HSE predicts that Cd on Sn's site in rutile SnO2 (P42/mnm) (charge 0, spin 1, about D2h symmetry, nucleus: Sn with 6 O at 2.06 to 2.07 Å, 4.21 Å from the atom with the most spin, mean of 8 alike) (remark: the isotropic part lacks core polarization) has a tin-119 hyperfine tensor eigenvalue with the smallest absolute value of 10.7 MHz, an intermediate-magnitude principal component of the tin-119 hyperfine interaction of 11.2 MHz and a largest-magnitude principal value of the ¹¹⁹Sn hyperfine tensor of 11.5 MHz.